{"compound": "PbMgS2", "space_group": "R3m", "system": "at 1.5 GPa", "method": "rev-vdW-DF2", "hole mass (harmonic mean over directions) [m_e]": 0.723}
{"compound": "ordered Ba0.5Ca0.5ZrO3", "space_group": "P4/mmm", "method": "DFT (r2SCAN)", "remark": "doubtful", "hole mass (harmonic mean over directions) [m_e]": 1.318}
{"compound": "PbAl2S4", "space_group": "Cccm", "system": "(001) biaxial strain, ε∥ = +2%, ε⊥ = 0", "method": "DFT (LDA)", "hole mass (harmonic mean over directions) [m_e]": 0.813}
{"compound": "NaCl-type strontium sulphide", "system": "P = 1.5 GPa", "method": "DFT (LDA)", "hole mass (harmonic mean over directions) [m_e]": 0.495}
{"compound": "YSc2AlN4", "space_group": "I-4m2", "method": "DFT-PBE", "hole mass (harmonic mean over directions) [m_e]": 0.348}
{"compound": "ordered Rb0.5Li0.5TaO3", "space_group": "Amm2", "system": "(001) in-plane biaxial strain of -2%", "method": "DFT-PBE", "remark": "doubtful", "hole mass (harmonic mean over directions) [m_e]": 1.775}
{"compound": "lead(II) bromide (PbBr2)", "space_group": "P4_2/mnm", "system": "(001) in-plane biaxial strain of -1%", "method": "DFT-PBE", "hole mass (harmonic mean over directions) [m_e]": 1.241}
{"compound": "Ga3AlN4", "space_group": "Pm", "method": "GLLB-SC", "hole mass (harmonic mean over directions) [m_e]": 0.522}
{"compound": "titania (TiO2)", "space_group": "P3_221", "system": "uniaxial strain ∥ [1-100]: +1.6%", "method": "GLLB-SC", "remark": "doubtful", "hole mass (harmonic mean over directions) [m_e]": 2.318, "lab value": "unstrained TiO2 (anatase, I41/amd): hole mass 0.8 m_e"}
{"compound": "In2GaAl3P6", "space_group": "P-4m2", "system": "(110) in-plane biaxial strain of -2%", "method": "DFT (r2SCAN)", "hole mass (harmonic mean over directions) [m_e]": 0.287, "energy relative to the unstrained cell [meV/atom]": 7.096, "mean in-plane stress, positive in tension [GPa]": -2.627}
{"compound": "ordered MgS0.5Se0.375Te0.125", "space_group": "P3m1", "system": "(0001) in-plane biaxial strain of +0.75%", "method": "DFT (LDA)", "hole mass (harmonic mean over directions) [m_e]": 0.444}
{"compound": "ordered In0.5Al0.5As", "space_group": "P3m1", "method": "GLLB-SC", "hole mass (harmonic mean over directions) [m_e]": 0.219}
{"compound": "ordered ScIn0.5Ga0.5Se3", "space_group": "R3", "method": "DFT (LDA)", "remark": "doubtful: the gap is so narrow that the bands may be inverted", "hole mass (harmonic mean over directions) [m_e]": 0.475}
{"compound": "K5AgS3", "space_group": "P-62m", "method": "PBE+D4", "remark": "doubtful", "hole mass (harmonic mean over directions) [m_e]": 4.449}
{"compound": "high quartz (silicon dioxide)", "system": "(11-20) in-plane biaxial strain of +2%", "method": "DFT-PBE", "remark": "doubtful", "hole mass (harmonic mean over directions) [m_e]": 2.775}
{"compound": "InAlS3", "space_group": "Cm", "system": "uniaxial strain ∥ [010]: -2%", "method": "TASK", "hole mass (harmonic mean over directions) [m_e]": 0.645}